Computed values

Q: What does r2SCAN give for a neutral O interstitial in Ta2W3MoN6 (Cm) (36-atom cell)?
A: The density of states within about 0.4 eV of the Fermi level is 0.390 states/eV per atom.

Task: estimate the r2SCAN result for Sc5Bi4Te (I4/mmm).
Answer: density of states within about 0.4 eV of the Fermi level 0.337 states/eV per atom